At the scalar-relativistic PBE0 level, a neutral La atom interacting with a neutral Pb atom in vacuum (vs. E$_{cm}$, classical scattering on the repulsive part of V(r), lowest state found) (remark: not checked against measurements) shows a momentum-transfer cross section at 100 eV of 6.46 Å², a momentum-transfer cross section at 300 eV of 4.11 Å², a momentum-transfer cross section at 1000 eV of 2.37 Å² and a momentum-transfer cross section at 3000 eV of 1.32 Å².